Computed values

| Crystal | Space group | Case | Theory | Remark | Result |
|---|---|---|---|---|---|
| Sr6Cu(CN2)2N3 | P21/c | - | r2SCAN + SOC | The undoped crystal's own electrons and holes change the coefficient by 10 μV/K or more up to 10¹⁸ per cm³ at 900 K, and the second set's often at heavier doping and lower temperature too. Those values hang on the gap, and on giving electrons and holes the same relaxation time. r2SCAN usually makes a gap too narrow. HSE06 gives these bands a gap of 2.31 eV; The holes are so heavy that they may hop rather than move in bands, which the calculation assumes | σ/τ (undoped, 900 K) 0.0014 ×10¹⁸ per Ω m s |
| InLaSe2 | No. 38 | hole carriers | HSE06 + SOC | - | maximum power factor per unit relaxation time (PF/τ) at 300 K 5.1 ×10¹⁰ W/(m K² s); maximum power factor per unit relaxation time (PF/τ) at 600 K 19 ×10¹⁰ W/(m K² s); maximum power factor per unit relaxation time (PF/τ) at 900 K 39 ×10¹⁰ W/(m K² s) |
| AlCuFeO4 | No. 91 | - | r2SCAN+U | - | average self-force constant of Cu 122 N/m; average self-force constant of Fe 252 N/m; average self-force constant of Al 292 N/m; average self-force constant of O 215 N/m |
| Ca2Ge3O8 | No. 12 | n-type conduction | HSE06 + SOC | - | maximum power factor per unit relaxation time (PF/τ) at 300 K 2.6 ×10¹⁰ W/(m K² s); maximum power factor per unit relaxation time (PF/τ) at 600 K 7.4 ×10¹⁰ W/(m K² s); maximum power factor per unit relaxation time (PF/τ) at 900 K 13 ×10¹⁰ W/(m K² s) |